| crystal | case | method | remark | energy cost of moving the O atom from the film into the electrode [eV] |
|---|---|---|---|---|
| a shorted capacitor of polar (Pca21) Hf0.5Zr0.5O2 (001) between Co-ended CoSi2(001) electrodes | 8 cation planes thick, ordered alloy, fluorite-type CoSi2 strained to fit the film, abrupt single-domain model, polarization counted from cubic fluorite, polarized from bottom to top, with one O moved from the film's outermost layer into the electrode at the bottom interface, one per 53 Å², neutral cell | spin-polarized r²SCAN+rVV10 on geometries relaxed without spin | not checked against measurements; the electrode is strained by up to 5.1%; an unfinished lab check has two electrodes in the wrong order | 2.77 |
| IrO2/o-Hf0.5Zr0.5O2/IrO2 stack in short circuit ((001)-oriented Pca2_1 film, O-terminated (100) electrodes) | 8 cation planes thick, ordered alloy, rutile IrO2 strained to fit the film, abrupt single-domain model, polarization counted from cubic fluorite, polarized from bottom to top, with one O moved from the film's outermost layer into the electrode at the bottom interface, one per 79 Å², neutral cell | spin-polarized r²SCAN+rVV10 on geometries relaxed without spin | not checked against measurements; the defect is spread over several sites; an unfinished lab check has two electrodes in the wrong order; the film became distorted at an interface | 5.29 |
| ferroelectric Pca2_1 Hf0.5Zr0.5O2(001) film sandwiched between Mo(110) electrodes under short-circuit conditions | 8 cation planes thick, ordered alloy, bcc Mo strained to fit the film, abrupt single-domain model, polarization counted from cubic fluorite, polarized from bottom to top, with one O moved from the film's outermost layer into the electrode at the top interface, one per 79 Å², neutral cell | RPBE on r²SCAN+rVV10 geometries | not checked against measurements; an unfinished lab check has two electrodes in the wrong order | 2.72 |
| a shorted capacitor of polar (Pca21) Hf0.5Zr0.5O2 (001) between Pt(110) electrodes | 8 cation planes thick, ordered alloy, fcc Pt strained to fit the film, abrupt single-domain model, polarization counted from cubic fluorite, polarized from bottom to top, with one O moved from the film's outermost layer into the electrode at the top interface, one per 79 Å², neutral cell | PBEsol on r²SCAN+rVV10 geometries | not checked against measurements; the electrode is strained by up to 5.7%; an electrode reconstructed; the defect is spread over several sites; includes a change in the film far from the defect; includes the electrode's rearranging; an unfinished lab check has two electrodes in the wrong order | 2.91 |
| polar Pca2_1 Hf0.5Zr0.5O2(001) slab between two RuAl(110) electrodes held at the same potential | 8 cation planes thick, ordered alloy, CsCl-type RuAl strained to fit the film, abrupt single-domain model, polarization counted from cubic fluorite, polarized from bottom to top, with one O moved from the film's outermost layer into the electrode at the bottom interface, one per 79 Å², neutral cell | r²SCAN+rVV10 | not checked against measurements; an unfinished lab check has two electrodes in the wrong order | 2.26 |
| polar Pca2_1 Hf0.5Zr0.5O2(001) slab between two CoAl(110) electrodes held at the same potential | 8 cation planes thick, ordered alloy, CsCl-type CoAl strained to fit the film, abrupt single-domain model, polarization counted from cubic fluorite, polarized from bottom to top, with one O moved from the film's outermost layer into the electrode at the top interface, one per 79 Å², neutral cell | spin-polarized r²SCAN+rVV10 on geometries relaxed without spin | not checked against measurements; the electrode is strained by up to 6.9%; an unfinished lab check has two electrodes in the wrong order | 3.05 |
| polar Pca2_1 Hf0.5Zr0.5O2(001) slab between two IrAl(110) electrodes held at the same potential | 8 cation planes thick, ordered alloy, CsCl-type IrAl strained to fit the film, abrupt single-domain model, polarization counted from cubic fluorite, polarized from bottom to top, with one O moved from the film's outermost layer into the electrode at the bottom interface, one per 79 Å², neutral cell | LDA on r²SCAN+rVV10 geometries | not checked against measurements; an unfinished lab check has two electrodes in the wrong order | 2.60 |
| a shorted capacitor of polar (Pca21) Hf0.5Zr0.5O2 (001) between Rh(110) electrodes | 8 cation planes thick, ordered alloy, fcc Rh strained to fit the film, abrupt single-domain model, polarization counted from cubic fluorite, polarized from bottom to top, with one O moved from the film's outermost layer into the electrode at the top interface, one per 79 Å², neutral cell | RPBE on r²SCAN+rVV10 geometries | not checked against measurements; an unfinished lab check has two electrodes in the wrong order | 3.68 |
| a shorted capacitor of polar (Pca21) Hf0.5Zr0.5O2 (001) between W(110) electrodes | 8 cation planes thick, ordered alloy, bcc W strained to fit the film, abrupt single-domain model, polarization counted from cubic fluorite, polarized from bottom to top, with one O moved from the film's outermost layer into the electrode at the top interface, one per 79 Å², neutral cell | RPBE on r²SCAN+rVV10 geometries | not checked against measurements; an unfinished lab check has two electrodes in the wrong order | 3.34 |
| a shorted capacitor of polar (Pca21) Hf0.5Zr0.5O2 (001) between Si-ended WSi2(001) electrodes | 8 cation planes thick, ordered alloy, tetragonal WSi2 strained to fit the film, abrupt single-domain model, polarization counted from cubic fluorite, polarized from bottom to top, with one O moved from the film's outermost layer into the electrode at the bottom interface, one per 53 Å², neutral cell | PBEsol with a finer k-mesh on r²SCAN+rVV10 geometries | not checked against measurements; an unfinished lab check has two electrodes in the wrong order | 3.46 |
| polar Pca2_1 Hf0.5Zr0.5O2(001) slab between two RhAl(110) electrodes held at the same potential | 8 cation planes thick, ordered alloy, CsCl-type RhAl strained to fit the film, abrupt single-domain model, polarization counted from cubic fluorite, polarized from bottom to top, with one O moved from the film's outermost layer into the electrode at the bottom interface, one per 79 Å², neutral cell | RPBE on r²SCAN+rVV10 geometries | not checked against measurements; an electrode reconstructed; an unfinished lab check has two electrodes in the wrong order | 1.59 |
| polar o-phase (Pca21) Hf0.5Zr0.5O2 (001) layer between two grounded Si-terminated MoSi2 (001) contacts | 8 cation planes thick, ordered alloy, tetragonal MoSi2 strained to fit the film, abrupt single-domain model, polarization counted from cubic fluorite, polarized from bottom to top, with one O moved from the film's outermost layer into the electrode at the top interface, one per 53 Å², neutral cell | spin-polarized r²SCAN+rVV10 on geometries relaxed without spin | not checked against measurements; an unfinished lab check has two electrodes in the wrong order | 4.40 |